According to DFT-PBEsol, the band of the symmetric Ru-N stretch of N bonded to two C and two Ru (mixed with the motion of the slab's own bonds; skeletal bend at N bonded to two C and two Ru; one mode per cell) at the reacting site after the step Ti(NMe2)4 → Ti(NMe2)3* + NMe2* on O/Ru(0001) at θ = 1/4 ML, hcp hollow sites, (2×2) (1.0 nm² per periodic cell) (remark: such values missed their lab check in r2SCAN+rVV10; the product may have lower forms) has a harmonic frequency of 324 cm⁻¹. At the LDA on r2SCAN+rVV10 geometries level, an orthorhombic (Pca2_1) HfO<sub>2</sub>(001) ferroelectric capacitor with W(110) electrodes at zero bias (8 cation planes thick, bcc W strained to fit the film, abrupt single-domain model, polarization counted from cubic fluorite, with 1/2 H added for each outermost cation at its top interface, polarized away from the top interface) (remark: the same calculation in HSE06 missed its lab check) shows a Schottky barrier for electrons Φ<sub>Bn</sub> (P away from the contact) of 1.66 eV, an electron Schottky barrier height with polarization pointing toward the interface of 1.95 eV, a φ<sub>Bp</sub> at the interface where P points from the electrode into the film of 2.65 eV and a p-type SBH (polarization into the interface) of 2.36 eV. At the DFT-r2SCAN level, a silver–silicon defect pair (AgZn–SiZn) in ZnO (q = +1) (remark: such values missed their lab check) shows an O 1s initial-state CLS (binding-energy scale, perfect-crystal reference) of one atom at a distance of 3.7 Å from the defect centre of -0.24 eV. At the DFT-r2SCAN level, technetium on the indium site (TcIn) in InP (spin-polarized, total moment 1 μB at charge state +1 and 0 μB at charge state 0) shows a ΔQ in the one-dimensional configuration coordinate diagram (+1/0) of 1.26 amu^½ Å and a max. atomic displacement, +1/0 of 0.04 Å. At the r2SCAN+rVV10 level, the reaction Zn-O + H2 → Zn-H + H-O of one molecule with one Zn-O bond in amorphous ZnSnO3 (at one 2 Å bond picked for a low transition state, with the attacked Zn bonded to 4 O, and the leaving O to 1 Zn and 2 Sn at angles of 102° and 117° to the bond) (remark: a learned potential made the glass; other bonds change too) shows a zero-point correction ΔE<sub>ZPE</sub> for the intact molecule adjacent to the bond before reaction (vs. isolated molecule and pristine glass) of 0.17 eV. At the RPBE//r2SCAN+rVV10 level, the reaction O-SnI3* + H2O → O-SnI2(OH)* + HI (co-reactant's ligand exchange; following O-H* + SnI4 → O-SnI3* + HI; the grafted Sn is bonded to one O of the surface) on SiO<sub>2</sub>(101) (α-cristobalite, 4.9 single silanols/nm²) (A<sub>cell</sub> = 1.63 nm²) (remark: r2SCAN+rVV10 missed its lab check on barriers; the saddle may be that of another motion) shows an E<sub>act</sub> (adsorbed reactants → TS) of 1.05 eV, an E<sub>TS</sub> relative to the separated reactants of 0.86 eV, a reverse energy barrier, maximum climb from a local minimum to a saddle point of 0.20 eV and an overall kinetic barrier (largest E<sub>later</sub> − E<sub>earlier</sub> over all pairs of states, counting desorption) of 1.05 eV. According to LAK ΔSCF on r2SCAN geometries, an added Cl atom (bonded to 3 Ti at 2.35 to 2.63 Å and 2 Hf at 2.42 to 2.56 Å; 1.5 Å into the orthorhombic Hf0.5Zr0.5O2 from the electrode's outer plane that the polarization points towards) at Cl on O's site (1.5 Å into the orthorhombic Hf0.5Zr0.5O2 from the electrode's outer plane that the polarization points towards) in a stack of orthorhombic Hf0.5Zr0.5O2 between TiN(111) electrodes with 5.6 more O per nm² (remark: atoms' shifts narrowly missed their lab check; one small model of the interface; the oxide has a head-to-head domain wall; the oxide's binding energies are probably too high) has a Cl 2p3/2 CEBE (zero at E<sub>F</sub>, scale calibrated to one measured line) of 202.07 eV. At the DD-RSH-CAM level, iron on the beryllium site (FeBe) in wurtzite BeO (remark: the carriers may be the host's own; a charge may not be stable; a further charge may be stable; this method missed its lab check) shows a q<sub>max</sub> (stable charge states) of 3 e.